A neutral Mo-on-Se antisite (next to 3 Mo) in WMoSe4 [P-6m2] (24-atom cell) was studied in rev-vdW-DF2, where its net spin moment of the cell equals 2.003 μB and its largest spin moment on one atom equals 1.513 μB.
The neutral V_Ti defect (site 2 of 2) in orthorhombic titanium tungsten carbide Ti3WC2 [Ima2] (24-atom cell) was studied in DFT-PBE, where its density of states within about 0.4 eV of the Fermi level equals 0.600 states/eV per atom.
Experimentally, undoped LiGaO2 (Pna21) has a band gap of 5.2 eV. The Zn_Li defect in β-LiGaO2 (1 in 8) was studied in DFT-PBEsol, where its calculated widest gap near the Fermi level equals 2.823 eV and its calculated gap between filled and empty levels equals 0.000 eV.
Within DFT-PBE, rhombohedral Mg2SnSiO6 [R3] is found to have a mean electron effective mass of 0.37 m_e.
A neutral S vacancy (site 4 of 4) in NbMo3S8 [P-6m2] (36-atom cell) was studied in PBE+D3(BJ), where its density of states within about 0.4 eV of the Fermi level equals 0.212 states/eV per atom.
Within PET-OMat-S (machine-learned potential), Co4NiPt2Cu5 [Pmm2] is found to have a transverse speed of sound in a polycrystal of 2.318 km/s and an elastic Debye temperature of 336.7 K.
Within DFT-r2SCAN, the (001) face of orthorhombic NbPS [Immm] (12.0 Å film) is found to have a work function of 5.16 eV.
Within DFT-PBEsol, the Bi_Sb defect in trigonal Cs3Sb2Cl9 [P321] (1 in 4) is found to have a lattice constant a of 7.546 Å, a lattice constant c of 9.262 Å, a mean distance from the doped site to its 6 nearest neighbours of 2.695 Å and a change in volume per atom of 1.010 %.
Within DFT (LDA), the N_O defect in rhombohedral mercury lead oxide HgPbO3 [R-3c] (16.7% N) is found to have a net spin moment of the cell of 1.007 μB and a largest spin moment on one atom of 0.981 μB.
Within DFT-PBEsol, the neutral As_Fe defect in tetragonal strontium iron arsenide SrFe2As2 [I4/mmm] (25-atom cell) is found to have a density of states within about 0.4 eV of the Fermi level of 0.804 states/eV per atom, a spin polarisation near the Fermi level of -8.61 %, a net spin moment of the cell of 1.952 μB and a largest spin moment on one atom of 0.867 μB.
Within DFT (LDA), CsCl-type IrAl (remark: doubtful) is found to have a density of states within about 0.4 eV of the Fermi level of 0.265 states/eV per atom.
Within WC, rhombohedral GaAlPSb [R3m] is found to have a density of states within about 0.2 eV of the Fermi level of 0.041 states/eV per atom.
The (0001) face of hexagonal Mn-Sn compound Mn3Sn [P63/mmc] (4.3 Å film) was studied in DFT-r2SCAN (remark: doubtful: it includes the strain energy of another functional's geometry), where its surface energy equals 0.78 J/m2.
Within PBE+D3(BJ), hexagonal Li-Mg compound LiMg7 [P-6m2] (remark: doubtful: it includes the strain energy of another functional's geometry) is found to have a formation energy of -0.02 eV/atom.
Within DFT-PBE, monoclinic GaAl3B2N6 [Cm] is found to have a mean distance from Al to its 4 nearest neighbours of 1.885 Å.
The (010) face of H-LaBO3 (10.3 Å film) was studied in DFT (LDA), where its electron affinity equals 3.04 eV.
Within DFT-PBE, the (001) surface of MoPt2-type VPt2 [Immm] (16.8 Å film) is found to have a density of states within about 0.2 eV of the Fermi level of 1.058 states/eV per atom.
When bulk Sb2S3 (Pnma) is measured, the smallest direct gap is 1.72 eV (single crystal, direct, optical absorption). Within DFT-HSE06, an isolated sheet of rhombohedral Sb2S3 [R-3m] (2 layers) is found to have a calculated smallest direct gap of 0.864 eV.
Within DFT-PBE, the (100) face of orthorhombic PdNiGeSi [Pmn21] (6.9 Å film) is found to have a density of states within about 0.2 eV of the Fermi level of 0.417 states/eV per atom.
The (001) face of orthorhombic MgGeO2 [Pnma] (15.1 Å film) was studied in DFT-PBEsol, where its electron affinity equals 3.80 eV.
The neutral V_S defect in tetragonal Ga2S2Te [I41md] (30-atom cell, from the pure elements) was studied in PBE+D3(BJ) (remark: doubtful: it includes the strain energy of another functional's geometry), where its formation energy equals 2.54 eV.
The (11-20) surface of In2AlAsSb2 [P3m1] (9.0 Å film) was studied in DFT-PBE, where its electron affinity equals 3.98 eV.
Within DFT-r2SCAN, the (100) surface of Si2CGe [Pmn21] (8.4 Å film) is found to have an ionization energy of 5.09 eV.
rhombohedral Na2H6SnO6 [R-3] was studied in PBE+D3(BJ), where its volume equals 9.6 Å³/atom.
A sheet of Sb4S3Se3 was studied in DFT (LDA), where its ionization energy equals 5.47 eV.
A neutral Zr-on-Hf antisite in HfZrO4 [Pc] (24-atom cell, from the pure elements) was studied in DFT-PBEsol (remark: doubtful), where its formation energy equals 0.35 eV.
The (001) face of tetragonal nickel iridium germanide NiIrGe [P4/nmm] (6.1 Å film) was studied in DFT-PBEsol, where its work function equals 4.96 eV.
tetragonal indium gallium telluride InGa3Te4 [I-42m] was studied in DFT-r2SCAN, where its hole mass (harmonic mean over directions) equals 0.339 m_e and its highest zone-centre vibration of the computed cell equals 208.9 cm⁻¹.
Within MEAM (force field), hexagonal Fe-Pd compound FePd [P63/mmc] is found to have a bulk modulus of 170 GPa.
Within DFT-PBE, monoclinic hafnium zirconium titanium oxide HfZrTi2O8 [P2] is found to have a lattice constant a of 5.511 Å, a lattice constant b of 5.525 Å and a lattice constant c of 5.821 Å.
A neutral P interstitial in KMgP [P4/nmm] (24-atom cell) was studied in DFT (LDA) (remark: doubtful), where its net spin moment of the cell equals 0.100 μB and its largest spin moment on one atom equals 0.013 μB.
monoclinic zirconium tin platinum sulfide Zr2SnPtS8 [C2/m] was studied in HSE06@PBE, where its calculated band gap equals 1.34 eV.